Simulation summary

crystal & space group & functional & shear modulus [GPa] & tensile modulus [GPa] \\
\hline
gadolinium dioxycarbonate (Gd$_{2}$O$_{2}$(CO$_{3}$)) & Cmcm & r2SCAN & 54 & 142 \\
ScMgB & P-3m1 & r2SCAN & 57 & 137 \\
Sn$_{2}$Ba$_{3}$As$_{4}$ & P2$_{1}$/c & r²SCAN+rVV10 & 24 & 60 \\
Y2Ni2Sn & Immm & r²SCAN+rVV10 & 35 & 94 \\
BiYO$_{3}$ & R3c & r²SCAN+rVV10 & 22 & 59 \\
niobium hemicarbide (Nb$_{2}$C) & P$\bar{3}$m1 & r²SCAN+rVV10 & 96 & 254 \\
AgLa$_{5}$Te$_{4}$ & Immm & r²SCAN+rVV10 & 25 & 67 \\
Sn$_{3}$Ba$_{3}$Li & C2/m & r²SCAN+rVV10 & 18 & 46 \\
Zn$_{5}$Cu$_{2}$Rh & P4/mmm & r²SCAN+rVV10 & 40 & 110 \\
Al$_{2}$BaSe$_{4}$ & Cccm & r2SCAN & 18 & 45 \\
AgY$_{3}$S & Pnma & r2SCAN & 34 & 87 \\
Mn$_{3}$YBa$_{2}$O$_{8}$ & P4/mmm & r2SCAN & 85 & 215 \\
Pd$_{4}$CaSi$_{2}$ & P4$_{2}$/mnm & r2SCAN & 47 & 128 \\
Ru$_{2}$NbTi & Fm$\bar{3}$m & r²SCAN+rVV10 & 85 & 228 \\
Ni$_{2}$LaAsN & Cmcm & r2SCAN & 78 & 200 \\
BiLiSiO$_{4}$ & Pna2$_{1}$ & r2SCAN & 39 & 98 \\
SnCu$_{2}$TeS$_{2}$ & Imm2 & r2SCAN & 27 & 71 \\
tetragonal copper cadmium germanium selenide & - & r²SCAN+rVV10 & 24 & 65 \\
RhLaS$_{3}$ & Pnma & r²SCAN+rVV10 & 49 & 127 \\
Sc$_{5}$SbSe$_{5}$ & C2/m & r2SCAN & 46 & 113 \\
beta-strontium imide & - & r2SCAN & 34 & 85 \\
Mn2Ge & Pnma & r2SCAN & 39 & 98 \\
Nb$_{25}$S$_{48}$ & Cm & r2SCAN & 32 & 77 \\
Sn$_{12}$AgSi$_{16}$P$_{3}$ & P1 & r2SCAN & 40 & 100 \\
Pt5Cu & Cmmm & r2SCAN & 79 & 215 \\
scandium zirconate (Sc$_{4}$Zr$_{3}$O$_{12}$) & R$\bar{3}$ & r2SCAN & 96 & 248 \\
IrCu48Sn15 & Fmm2 & r2SCAN & 43 & 116 \\
MgIrSi & Pnma & r2SCAN & 69 & 182 \\
SnLu$_{3}$O & Pm$\bar{3}$m & r2SCAN & 27 & 73 \\
merenskyite (palladium ditelluride) & - & r²SCAN+rVV10 & 27 & 70 \\
Au$_{5}$Mn$_{2}$ & C2/m & r2SCAN & 39 & 107 \\
Ga$_{4}$Nd$_{3}$LaO$_{12}$ & Pm & r2SCAN & 90 & 232 \\